Calculated properties

amorphous Zr41Si11N48 with one added V atom, relaxed from the largest voids, site-averaged
functional: RPBE on r²SCAN geometries
remark: not checked against measurements; a learned potential made the glass
dissolution energy relative to bulk V: 0.36 eV

glassy GeO2, one triplet O2 molecule, deepest energy well in a single cell, centered 3.15 Å from the closest atom of the undisturbed matrix, with a closest O–O contact of 3.05 Å
functional: r²SCAN on r²SCAN+rVV10 geometries
remark: not checked against measurements; a learned potential made the glass; the search can miss sites where the gas takes an electron or reacts
incorporation energy relative to the isolated gas species (negative if bound): -0.13 eV

tetragonal Ti2N (dititanium nitride) (P4_2/mnm), interstitial iridium atom
functional: PBEsol on r²SCAN geometries
remark: not checked against measurements; a lower, disordered structure isn't counted
dissolution energy of Ir, referenced to bulk Ir: 4.15 eV

hexagonal TiB2 (titanium diboride) (P6/mmm), manganese incorporated on the boron sublattice
functional: PBEsol on r²SCAN geometries
remark: not checked against measurements; may not be converged with the cell's size
heat of solution of manganese (references: bulk Mn and bulk B): 6.05 eV

RuAl (Pm-3m), Ir on Al's site, rich limits set by the pure elements or spontaneous vacancies, ignoring other compounds
functional: PBEsol on r²SCAN geometries
remark: not checked against measurements
Ir impurity formation energy in the Ru-rich limit, referenced to bulk Ir: 0.88 eV
Ir impurity formation energy in the Al-rich limit, referenced to bulk Ir: 2.14 eV

added Ta atom in a-Ru72B28, relaxed from the largest voids, site-averaged
functional: r2SCAN
remark: not checked against measurements; a learned potential made the glass
dissolution energy relative to bulk Ta: -0.35 eV

hexagonal MoP (molybdenum monophosphide) (P-6m2), germanium incorporated on the molybdenum sublattice
functional: PBEsol on r²SCAN geometries
remark: not checked against measurements
heat of solution of germanium (references: bulk Ge and bulk Mo): 3.97 eV

extra W atom in fluorosilicate glass (SiOF) with 7% F, +1 charge state, Fermi level at the middle of the gap, averaged over supercells using the most stable site in each
functional: r2SCAN
remark: not checked against measurements; the glass is a bond-switching model
dissolution energy relative to bulk W: 6.11 eV
formation energy with μ_W set to the energy of an isolated W atom: -1.81 eV

NbAl3 (I4/mmm), Co on Nb's site, rich limits set by the pure elements or spontaneous vacancies, ignoring other compounds
functional: PBEsol on r²SCAN geometries
remark: not checked against measurements
Co impurity formation energy in the Nb-rich limit, referenced to bulk Co: 1.55 eV
Co impurity formation energy in the Al-rich limit, referenced to bulk Co: -0.14 eV

NiSi2 (Fm-3m), Cu on Si's site, rich limits set by the pure elements or spontaneous vacancies, ignoring other compounds
functional: optB86b-vdW on r²SCAN geometries
remark: not checked against measurements
Cu impurity formation energy in the Ni-rich limit, referenced to bulk Cu: -0.86 eV
Cu impurity formation energy in the Si-rich limit, referenced to bulk Cu: -0.37 eV

tetragonal TiTaN2 (I4_1/amd), rhenium incorporated on the tantalum sublattice, atomically ordered alloy
functional: RPBE on r²SCAN geometries
remark: not checked against measurements
heat of solution of rhenium (references: bulk Re and bulk Ta): 3.23 eV

cubic Al3Sc (scandium trialuminide) (Pm-3m), interstitial bromine atom, most stable, Br replaces an Al atom and kicks it out, 9 Al and 4 Sc around Br, host Al displaced off lattice sites, μ_Br from HBr decomposing to give off H2
functional: RPBE on rescaled r²SCAN geometries
remark: not checked against measurements
solution energy without ZPE correction: 4.68 eV
solution energy E_sol with r²SCAN ZPE: 4.67 eV